| crystal | system | functional | remark | intrinsic-atomic-orbital (IAO) charge of In (ground state) [e] |
|---|---|---|---|---|
| amorphous HfO2 on amorphous In2O3 | In atom (bonded to 4 O at 2.06 to 2.31 Å and 1 N at 2.13 Å; bonded to the added N; 2.4 Å into the amorphous In2O3 from the interface) at an O vacancy with added NH (charge +2; 1.3 Å into the amorphous In2O3 from the interface) in a stack | HSE06 | one small model of the interface; includes a wider rearrangement of the stack | 1.21 |